Task: estimate the RPBE result for PdSi (Pnma) (MnP prototype, b < a < c setting, [010] tensile loading, other stresses relaxed to zero).
Answer: true stress at 1% tensile strain 0.65 GPa, true stress at 2.5% tensile strain 1.70 GPa, true stress at 5% tensile strain 3.67 GPa, true stress at 7.5% tensile strain 5.73 GPa, true stress at 10% tensile strain 7.50 GPa and true stress at 12.5% tensile strain 9.30 GPa

Q: What does r²SCAN+rVV10 give for P (Cmce) (A17 type, a < c < b, [001] tensile loading with all other stress components relaxed)?
A: The true stress at 15% tensile strain is 6.15 GPa, the true stress at 17.5% tensile strain is 6.93 GPa, the true stress at 20% tensile strain is 7.50 GPa, the true stress at 22.5% tensile strain is 8.05 GPa, the true stress at 25% tensile strain is 8.29 GPa and the true stress at 27.5% tensile strain is 8.47 GPa.

Q: What does RPBE give for Ru (Fm-3m) (under a constant hydrostatic tension of 2 GPa, in tension along [111], other stresses relaxed, stress and strain counted from the hydrostatic state)?
A: The true stress at 1% tensile strain is 5.13 GPa and the true stress at 2.5% tensile strain is 12.3 GPa.

Task: estimate the PBEsol result for TaSi2 (P6222) (C40 phase, under uniaxial tensile stress along [0001]).
Answer: true stress at 1% tensile strain 4.16 GPa, true stress at 2.5% tensile strain 9.75 GPa, true stress at 5% tensile strain 17.3 GPa, true stress at 7.5% tensile strain 23.2 GPa, true stress at 10% tensile strain 28.4 GPa and true stress at 12.5% tensile strain 32.6 GPa

Q: What does RPBE give for TiO2 (I41/amd) (anatase-type lattice, tensile strain along [110] under uniaxial stress, other stresses relaxed) (remark: past the first instability in r2SCAN)?
A: The true stress at 7.5% tensile strain is 11.9 GPa, the true stress at 10% tensile strain is 15.7 GPa, the true stress at 12.5% tensile strain is 19.3 GPa, the true stress at 15% tensile strain is 22.6 GPa, the true stress at 17.5% tensile strain is 25.6 GPa and the true stress at 20% tensile strain is 28.4 GPa.

Task: estimate the RPBE result for CdS (P63mc) (WZ, [2-1-10] tension, other σ_ij = 0).
Answer: true stress at 15% tensile strain 5.43 GPa, true stress at 17.5% tensile strain 5.88 GPa, true stress at 20% tensile strain 6.21 GPa, true stress at 22.5% tensile strain 6.41 GPa, true stress at 25% tensile strain 6.51 GPa and true stress at 27.5% tensile strain 6.47 GPa

Task: estimate the r2SCAN result for TiSi2 (Cmcm) (C49 structure, axes a < c < b, uniaxial tension along [010], other stresses relaxed).
Answer: true stress at 1% tensile strain 1.70 GPa, true stress at 2.5% tensile strain 4.02 GPa, true stress at 5% tensile strain 7.49 GPa, true stress at 7.5% tensile strain 10.5 GPa, true stress at 10% tensile strain 13.2 GPa and true stress at 12.5% tensile strain 15.7 GPa

Q: What does RPBE give for Ti2N (P42/mnm) (anti-rutile-type structure, in tension along [100], other stresses relaxed)?
A: The true stress at 1% tensile strain is 1.62 GPa, the true stress at 2.5% tensile strain is 4.13 GPa, the true stress at 5% tensile strain is 8.34 GPa, the true stress at 7.5% tensile strain is 12.4 GPa, the true stress at 10% tensile strain is 16.0 GPa and the true stress at 12.5% tensile strain is 19.0 GPa.

Task: estimate the PBEsol result for Ge3N4 (P63/m) (β-Si3N4-type structure, in tension along [2-1-10], other stresses relaxed).
Answer: true stress at 1% tensile strain 2.10 GPa, true stress at 2.5% tensile strain 5.44 GPa, true stress at 5% tensile strain 11.0 GPa, true stress at 7.5% tensile strain 16.7 GPa, true stress at 10% tensile strain 22.1 GPa and true stress at 12.5% tensile strain 27.1 GPa

Q: What does r2SCAN give for Pd2Si (P-62m) (Fe2P prototype, [0001] tensile loading, all other stresses zero)?
A: The true stress at 1% tensile strain is 0.68 GPa, the true stress at 2.5% tensile strain is 1.86 GPa, the true stress at 5% tensile strain is 3.69 GPa, the true stress at 7.5% tensile strain is 5.76 GPa and the true stress at 10% tensile strain is 8.17 GPa.

Task: estimate the PBEsol result for Co (P63/mmc) (stretched along [0001] with all other stress components relaxed to a constant 8 GPa hydrostatic pressure, stress and strain in excess of their hydrostatic values) (remark: past the first instability in PBEsol).
Answer: true stress at 27.5% tensile strain 48.4 GPa, true stress at 30% tensile strain 48.3 GPa, true stress at 32.5% tensile strain 48.2 GPa, true stress at 35% tensile strain 47.8 GPa and true stress at 37.5% tensile strain 47.2 GPa

Task: estimate the PBEsol result for CrSi2 (P6222) (C40 phase, under uniaxial tensile stress along [2-1-10]).
Answer: true stress at 15% tensile strain 32.1 GPa, true stress at 17.5% tensile strain 32.5 GPa and true stress at 20% tensile strain 31.8 GPa

Task: estimate the PBEsol result for AlSb (F-43m) (tensile loading in the [100] direction, uniaxial stress state).
Answer: true stress at 1% tensile strain 0.55 GPa, true stress at 2.5% tensile strain 1.41 GPa, true stress at 5% tensile strain 2.94 GPa, true stress at 7.5% tensile strain 4.54 GPa, true stress at 10% tensile strain 6.21 GPa and true stress at 12.5% tensile strain 7.87 GPa

Task: estimate the r2SCAN result for NiAl (Pm-3m) (tensile loading in the [210] direction, uniaxial stress state) (remark: past the first instability in r2SCAN).
Answer: true stress at 30% tensile strain 23.4 GPa, true stress at 32.5% tensile strain 24.7 GPa, true stress at 35% tensile strain 25.7 GPa, true stress at 37.5% tensile strain 26.1 GPa, true stress at 40% tensile strain 26.2 GPa and true stress at 42.5% tensile strain 25.9 GPa

Q: What does PBEsol give for PtCoO2 (R-3m) (delafossite, uniaxial stress state, pulled along [10-10], other stress components fully relaxed)?
A: The true stress at 15% tensile strain is 31.3 GPa, the true stress at 17.5% tensile strain is 32.4 GPa, the true stress at 20% tensile strain is 32.2 GPa and the true stress at 22.5% tensile strain is 30.2 GPa.

Q: What does RPBE give for TaC (Fm-3m) (in tension along [110], other stresses relaxed) (remark: past the first instability in r2SCAN)?
A: The true stress at 10% tensile strain is 36.2 GPa, the true stress at 12.5% tensile strain is 41.7 GPa, the true stress at 15% tensile strain is 45.8 GPa, the true stress at 17.5% tensile strain is 48.6 GPa, the true stress at 20% tensile strain is 50.3 GPa and the true stress at 22.5% tensile strain is 51.7 GPa.

Q: What does PBEsol give for VAl3 (I4/mmm) (D0₂₂, ideal tension in [001], relaxed transverse and shear stresses)?
A: The true stress at 15% tensile strain is 26.6 GPa.

Task: estimate the PBEsol result for ScN (Fm-3m) (tensile loading in the [110] direction, uniaxial stress state) (remark: past the first instability in r2SCAN).
Answer: true stress at 22.5% tensile strain 46.0 GPa, true stress at 25% tensile strain 47.2 GPa, true stress at 27.5% tensile strain 47.8 GPa, true stress at 30% tensile strain 47.9 GPa, true stress at 32.5% tensile strain 47.7 GPa and true stress at 35% tensile strain 47.2 GPa

Task: estimate the RPBE result for ZrO2 (Pca21) (polar orthorhombic cell, lattice parameters b < c < a, [010] uniaxial tension, remaining stresses fully relaxed).
Answer: true stress at 10.6% tensile strain 28.6 GPa

Task: estimate the r2SCAN result for HfC (Fm-3m) (tensile loading in the [111] direction, uniaxial stress state) (remark: past the first instability in r2SCAN).
Answer: true stress at 32.5% tensile strain 86.8 GPa, true stress at 35% tensile strain 87.2 GPa, true stress at 37.5% tensile strain 86.8 GPa and true stress at 40% tensile strain 85.4 GPa

Q: What does PBEsol give for VC (Fm-3m) (tensile loading in the [111] direction, uniaxial stress state)?
A: The true stress at 1% tensile strain is 4.87 GPa, the true stress at 2.5% tensile strain is 12.1 GPa, the true stress at 5% tensile strain is 23.7 GPa and the true stress at 7.5% tensile strain is 34.4 GPa.

Q: What does r2SCAN give for CoAl (Pm-3m) (tensile loading in the [100] direction, uniaxial stress state) (remark: run without spin, though a magnetic state lies lower at the highest stress; past the first instability in r2SCAN)?
A: The true stress at 27.5% tensile strain is 25.1 GPa, the true stress at 30% tensile strain is 27.0 GPa, the true stress at 32.5% tensile strain is 29.3 GPa, the true stress at 35% tensile strain is 31.9 GPa, the true stress at 37.5% tensile strain is 34.6 GPa and the true stress at 40% tensile strain is 37.1 GPa.

Q: What does RPBE give for Al3Sc (Pm-3m) (L12 phase, under P = 4 GPa, tensile loading along [100], remaining stress components relaxed, stress and strain referred to the hydrostatically compressed state)?
A: The true stress at 1% tensile strain is 1.85 GPa, the true stress at 2.5% tensile strain is 4.48 GPa, the true stress at 5% tensile strain is 8.31 GPa, the true stress at 7.5% tensile strain is 11.5 GPa, the true stress at 10% tensile strain is 13.6 GPa and the true stress at 12.5% tensile strain is 14.7 GPa.

Q: What does PBEsol give for BaSnO3 (Pm-3m) (cubic perovskite, uniaxial tension along [100], lateral stresses relaxed)?
A: The true stress at 1% tensile strain is 2.33 GPa, the true stress at 2.5% tensile strain is 5.44 GPa and the true stress at 5% tensile strain is 9.69 GPa.